First-principles data

crystal & space group & system & method & remark & result \\
\hline
missing N atom near the interface of a SiO₂ film on GaN(11̄00) & - & 1.8 Å from the interface 2 plane, in GaN, coordinated to 4 Ga & r2SCAN meta-GGA & one site in one model; the defect moves or rebonds away from this site; a charge may be bound only by the small cell; the same calculation in HSE06 missed its lab check & effective correlation energy U (negative for negative-U behavior), charge state +2 1.30 eV; effective correlation energy U (negative for negative-U behavior), charge state +1 3.62 eV \\
SiHN(CH₃)₂ on Ni/Si-terminated NiSi(111) & - & - & rev-vdW-DF2 & - & shortest adsorbate-to-substrate N–Si bond distance 1.95 Å; nearest-neighbor distance from adsorbate Si to surface Si 2.36 Å; shortest adsorbate-to-substrate Si–Ni bond distance 2.43 Å; C-N bond length of the adsorbed species 1.49 Å; N-Si bond length of the adsorbed species 1.97 Å; Si-H bond length of the adsorbed species 1.51 Å \\
clean (0001) surface of ruthenium & - & tetrakis(ethylmethylamido)hafnium adsorbed on a full inhibitor layer of butanal (bound by butanal → C4H7O* + ½ H2; 3.8 per nm²), less one molecule per cell,, 1.57 nm² supercell & rev-vdW-DF2//r2SCAN+rVV10 & not checked against measurements & molecular adsorption energy (negative if bound) -0.97 eV \\
hydrogen-terminated Si(001)-2×1 surface, in-plane strain +1.5% (positive = tensile) & - & reaction Si3H8(g) + H* → SiH3* + Si2H6(g) (exchange with a surface group; the molecule's Si atom gives one of its own H atoms to the leaving group, and takes the surface's) at a surface Si atom, 2.44 nm² surface cell & r2SCAN+rVV10 & the saddle covers only part of the step & zero-point correction to Ea from the adsorbed state -0.08 eV; ZPE contribution to the saddle-point energy relative to the separated reactants -0.05 eV \\
Al & Fm-3m & Sn on Al's site & r2SCAN meta-GGA & the same calculation in PBEsol missed its lab check & elastic dipole P, with Pij = P δij (positive for expansion of the host) 6.3 eV \\
gas-phase dissociation Me2S → CH3SCH2 + H & - & parent molecule: dimethyl sulfide & r2SCAN-D4//ωB97X-D3(BJ) & not checked against measurements & bond cleavage energy at 0 K 3.74 eV \\
gaseous CCl2I2 & - & name: dichlorodiiodomethane & ωB97M-V without VV10//ωB97X-D3(BJ) & - & net dipole moment 0.52 D \\
amorphous Si₂N₂O (1.7 NH₂/nm², 3.4 OH/nm², 3.4 NH/nm²) & - & reaction aniline → NHPh* + H* (by N-H scission, opening one of the surface's Si-N bonds), 1.18 nm² supercell & HSE06-D3(BJ)//r2SCAN+rVV10 & r2SCAN+rVV10 missed its lab check on barriers; its edge-sharing tetrahedra may be unusually reactive; one patch of a glass that a learned potential made; the slab has a lower form & Ea from the adsorbed state 1.76 eV; transition-state energy relative to the separated reactants 0.85 eV \\
RuH(CO) + H⁻ channel of DEA to gaseous RuH₂(CO) & - & - & CCSD(T)//ωB97X-D3(BJ) & not checked against measurements & thermodynamic threshold energy at 0 K 2.25 eV \\
gas-phase reaction Si(nPr)Cl3 → SiHCl3 + propene & - & - & CCSD(T)//PBE0-D3(BJ) & not checked against measurements & reaction enthalpy at 298 K 133.4 kJ/mol \\
Al(N(CH₃)₂)3F surface species on the (Al,Rh)-terminated RhAl(110) facet & - & - & RPBE//rev-vdW-DF2 & the same calculation in rev-vdW-DF2 missed its lab check & ΔE_form, energy zero set by solid Al and CH₄, NH₃, HF and H₂ gases 5.17 eV \\
LaNi₂Si₂ & I4/mmm & DFT-r2SCAN optimised crystal structure & PBEsol + Boltzmann transport with a constant mean free path & not checked against measurements & transverse Lorentz-force magnetoresistance Δρ/ρ (mean over three axes, B × MFP = 100 T nm) 1.1 %; transverse Lorentz-force magnetoresistance Δρ/ρ (mean over three axes, B × MFP = 1000 T nm) 20 %; longitudinal orbital MR (three-axis average, field × mean free path = 100 T nm) 0.41 %; longitudinal orbital MR (three-axis average, field × mean free path = 1000 T nm) 7.9 % \\
dissociation of adsorbed CH₃C(O)O into adsorbed CH₃CO and O on Ir(211) & - & - & rev-vdW-DF2 & this method missed its lab check & forward activation barrier from the adsorbed reactant 1.27 eV \\
antiperovskite Sc₃PbB & - & DFT-r2SCAN optimised crystal structure & r2SCAN + Boltzmann transport with a constant relaxation time & this method missed its lab check on Hall coefficients for a constant mean free path; the mean Hall coefficient's sign depends on the scattering that is assumed & ordinary Hall effect (OHE) coefficient at 295 K (weak field, negative for electrons) -26.0 ×10⁻¹⁰ m³/C \\
low quartz (SiO₂) & - & As–P defect pair (As_Si–P_Si), charge -1, spin 1/2, about C1 symmetry, nucleus: O with 1 P at 1.45 Å, 2.76 Å from the atom with the most spin & HSE06 hybrid DFT & this charge is never the stable one & p-projected spin magnetization within the atom's PAW sphere 0.014 electrons \\
L12 Mg3In & Pm-3m & - & r2SCAN meta-GGA & - & unit-cell edge length a 4.463 Å \\
nitrogen substituting for oxygen in amorphous InGaZnO₄ & - & fourfold O site in the pristine host with Ga at 2.02 Å and In at 2.11, 2.16 and 2.29 Å, EF = EC, ½N₂ and ½O₂ as references & r2SCAN meta-GGA & a learned potential made the glass; not checked against measurements, and a related check on crystals missed; a single hole may be bound too weakly; one site in one model & formation energy at charge 0 5.04 eV \\
(0001) surface of β-Si₃N₄ with NH₂ and NH coverages of 6.0 and 6.0 nm⁻² & - & Br atom (bonded to Hf; accepting 2 H bonds from N; one of 4 alike) of intact adsorbed HfBr4, adsorption density 0.67 nm⁻² & PBEsol ΔSCF on r2SCAN+rVV10 geometries & its lab check passed, but had no case like this & Br 3d5/2 XPS binding energy referred to the vacuum level of the surface before adsorption and calibrated to a single measured peak 73.13 eV \\
amorphous oxide with a metal composition of In:Ga:Zn = 3:1:1 & - & O atom (bonded to 1 In and 2 Ga at 1.85 to 2.10 Å), quenched structure 4, no defects & HSE06 on r2SCAN geometries & such values missed their lab check; a learned potential made the glass & ¹⁷O quadrupolar coupling constant C_Q 6.40 MHz \\
splitting of Al(CH₂CHCH₂)(C₂H₅)₂* into Al(C₂H₅)₂* + CH₂CHCH₂* on the mixed aluminum/iridium-terminated IrAl(110) surface & - & - & r2SCAN+rVV10//rev-vdW-DF2 & the same calculation in rev-vdW-DF2 missed its lab check & forward activation barrier from the adsorbed reactant 0.40 eV; apparent activation barrier, referenced to the gas-phase reactant -2.99 eV \\
tetragonal (P42/nmc) ZrO2 with Ti on 6.25% of the cation sites & - & clamped to the polar phase's (111) plane at +1% biaxial strain, in its own lowest orientation, one quasi-random Zr30Ti2O64 cell & r2SCAN+rVV10 & - & density ρ 5.940 g/cm^3; effective polar optical phonon frequency 212 cm⁻¹ \\
CH₃CH₂CH₂C on the (110) surface of molybdenum & - & - & optB88-vdW//rev-vdW-DF2 & the same calculation in rev-vdW-DF2 missed its lab check & E_form using CH₄ gas and H₂ gas as references 1.77 eV \\
antipolar orthorhombic ZrO₂ (space group Pbca) in which lanthanum and yttrium substitute for 6.25% and 6.25% of the cations, respectively, and 3.12% of the oxygen sites are left empty to compensate & - & zero stress, one Zr₂₈La₂Y₂O₆₂ special quasirandom structure (SQS) & r2SCAN meta-GGA & not checked against measurements; the polar phase is strongly distorted & total energy relative to the ferroelectric orthorhombic phase (Pca21) 2.1 meV per formula unit \\
gaseous NClBr2 & - & name: dibromochloroamine & PBE0-D3(BJ)//ωB97X-D3(BJ) & - & IP_vert 9.75 eV \\